Computed values

Q: What does r2SCAN+rVV10 give for C15 LaOs₂ in Fd3̄m, No. 227?
A: The magnetization M is 0.00 μB per atom.